DFT results

Q: What does SevenNet-0 (machine-learned potential) give for tetragonal In₂ZnZr [P4/mmm, tetragonal] (pressurized to 1.5 GPa)?
A: The volume per atom is 20.2 Å³ per atom.

Q: What does TM give for Sc2IrNi [Cmmm]?
A: The volume per atom is 16.0 Å³ per atom.

Task: estimate the r2SCAN result for La2Ni2GaAs [P-6m2].
Answer: volume per atom 21.1 Å³ per atom

Task: estimate the HSE12 result for tetragonal Au₂BaGaMg [I4̄m2, tetragonal].
Answer: volume per atom 24.3 Å³ per atom

Q: What does r²SCAN+rVV10 give for orthorhombic AlIn₄P₄Sb [Imm2, orthorhombic] (ε_[010] = -0.75%, uniaxial)?
A: The volume per atom is 25.9 Å³ per atom.

Task: estimate the r2SCAN result for orthorhombic BaCo₂N₂Pd₂Sr₃ [Fmmm, orthorhombic] ((010) in-plane biaxial strain of +1%).
Answer: volume per atom 21.2 Å³ per atom

Q: What does r2SCAN give for tetragonal Nb₂O₈ScY [I4̄, tetragonal]?
A: The volume per atom is 11.6 Å³ per atom.

Q: What does LDA give for monoclinic CaK₂S₄Zr [P2/m, monoclinic]?
A: The volume per atom is 23.2 Å³ per atom.

Q: What does vdW-DF3-opt1 give for BaCaTe2 [P4/mmm]?
A: The volume per atom is 37.1 Å³ per atom.

Q: What does r2SCAN give for orthorhombic Cu₃Si [Cmmm, orthorhombic]?
A: The volume per atom is 11.7 Å³ per atom.

Task: estimate the MACE-MPA-0 (machine-learned potential) result for rhombohedral CdPb₄STe₄ [R3̄m, rhombohedral] (ε_[11̄00] = +2%, uniaxial).
Answer: volume per atom 32.5 Å³ per atom

Task: estimate the MACE-MPA-0 (machine-learned potential) result for cubic CuMoTiV [F4̄3m, cubic].
Answer: volume per atom 14.2 Å³ per atom